Simulation summary

* PdIrSe4 [P2/m, monoclinic]: r2SCAN+rVV10 C44 40.7 GPa, C55 22.1 GPa, C66 31.7 GPa, C15 3.5 GPa, C25 -3.1 GPa, C35 27.8 GPa
* PdPtBi [C2/m, monoclinic]: r2SCAN C44 25.8 GPa, C55 34.6 GPa, C66 40.5 GPa, C15 -15.0 GPa, C25 -0.9 GPa, C35 -2.4 GPa